[PW6B95-D3(BJ)//ωB97X-D3(BJ)] post-reactive complex for NiCl2 + Al(C2H5)3 → Ni(C2H5)Cl + Al(C2H5)2Cl (ligand exchange, gas phase), S = 1 (remark: not checked against measurements): enthalpy at 298 K relative to the separated reactants = -176.8 kJ/mol
[HSE06-D3(BJ)//r2SCAN+rVV10] Si(100)-(2×1), with one H on each dimer atom, etch step (*Si)2(*SiH)SiBr + Br2(g) → (*Si)2SiBr2 + *SiHBr (Br2 breaking the Si-Si dimer bond), 1.18 nm² cell (remark: r2SCAN+rVV10 missed its lab check on barriers; a lower path may exist; for an etchant aimed at that atom, though a free one may go elsewhere; the molecule's second half may instead land elsewhere or escape): reverse barrier = 2.68 eV